{"compound": "La-doped HfO2/SiO2 on Si(001)", "system": "Si atom (bonded to 1 H at 1.49 Å and 3 O at 1.62 to 1.64 Å; bonded to the added H; 1.5 Å into the amorphous HfO2 from the SiO2/HfO2 interface nearest the channel's upper face) at an O vacancy with added H (charge +1; at the SiO2/HfO2 interface nearest the channel's upper face) in a stack", "method": "HSE06", "remark": "one small model of the interface; includes a wider rearrangement of the stack; atoms move off their sites", "intrinsic-atomic-orbital (IAO) charge of Si (ground state) [e]": 1.44}
{"compound": "4H-SiC slab with SiO₂-covered polar surfaces", "system": "Si atom (bonded to 3 C at 1.85 to 1.87 Å and 1 Si at 2.25 Å; bonded to the added Si; 1.4 Å into the 4H-SiC from the interface at the C face (000-1) of 4H-SiC) at Si on C's site (charge +1; spin moment 1 μB; 0.4 Å into the 4H-SiC from the interface at the C face (000-1) of 4H-SiC) in a stack", "method": "HSE06", "remark": "one small model of the interface", "intrinsic-atomic-orbital (IAO) charge of Si (ground state) [e]": 0.88}
{"compound": "SiO2 on Si0.75Ge0.25(110) strained to Si", "system": "Si atom (bonded to 1 F at 1.59 Å, 2 O at 1.60 to 1.62 Å and 1 Si at 2.32 Å; bonded to the added F; 1.3 Å into the amorphous SiO2 from the interface) at a Si dangling bond (backed by two O and one Si) with added F (charge 0; 1.7 Å into the amorphous SiO2 from the interface) in a stack", "method": "HSE06", "remark": "one small model of the interface", "intrinsic-atomic-orbital (IAO) charge of Si (ground state) [e]": 1.55}
{"compound": "Al₂O₃/4H-SiC(0001)", "system": "Si atom (bonded to 1 H at 1.76 Å and 3 C at 1.83 to 1.87 Å; bonded to the added H; 6.1 Å into the 4H-SiC from the interface at the Si face (0001) of 4H-SiC) at interstitial H (charge +1; 4.6 Å into the 4H-SiC from the interface at the Si face (0001) of 4H-SiC) in a stack", "method": "HSE06", "remark": "one small model of the interface", "intrinsic-atomic-orbital (IAO) charge of Si (ground state) [e]": 1.13}
{"compound": "HfO2 on Si(001)", "system": "Si atom (bonded to 1 O at 1.60 Å, 1 F at 1.67 Å and 2 Si at 2.33 to 2.36 Å; bonded to the added F; 0.5 Å into the Si from the interface) at an O vacancy with added F (charge +1; 0.5 Å into the amorphous HfO2 from the interface) in a stack", "method": "HSE06", "remark": "one small model of the interface", "intrinsic-atomic-orbital (IAO) charge of Si (ground state) [e]": 1.07}
{"compound": "amorphous SiO₂ with an orthorhombic HfO₂(100) overlayer", "system": "Si atom (bonded to 4 O at 1.60 to 1.65 Å; 3.1 Å from the defect's centre; 1.7 Å into the amorphous SiO2 from the interface) at interstitial H (charge -1; 1.1 Å into the orthorhombic HfO2 from the interface) in a stack", "method": "HSE06", "remark": "one small model of the interface", "intrinsic-atomic-orbital (IAO) charge of Si (ground state) [e]": 1.78}
{"compound": "SiO₂ on (001) silicon", "system": "Si atom (bonded to 1 F at 1.58 Å and 3 O at 1.60 to 1.63 Å; bonded to the added F; 1.9 Å into the amorphous SiO2 from the interface) at a regular Si-Si bond with added 2 F (charge 0; 1.1 Å into the amorphous SiO2 from the interface) in a stack", "method": "HSE06", "remark": "one small model of the interface; atoms move off their sites", "intrinsic-atomic-orbital (IAO) charge of Si (ground state) [e]": 1.88}
{"compound": "a-Al₂O₃-coated a-SiO₂", "system": "Si atom (bonded to 4 O at 1.56 to 1.77 Å; 2.6 Å from the defect's centre; 3.9 Å into the amorphous SiO2 from the interface) at an O vacancy (charge +2; 4.8 Å into the amorphous SiO2 from the interface) in a stack", "method": "HSE06", "remark": "one small model of the interface; atoms move off their sites", "intrinsic-atomic-orbital (IAO) charge of Si (ground state) [e]": 1.86}